DFT results

compound  functional  remark  log10 of the backward rate constant in s⁻¹ (300 °C, per site at unit coverages)
reaction Mo(CH2CHCH2)(Cp)* → Mo(Cp)* + CH2CHCH2* on Mo(110)  harmonic transition-state theory on rev-vdW-DF2  this method missed its lab check on barriers; an adsorbate's ring lies on the surface, and has nearly left its metal  5.5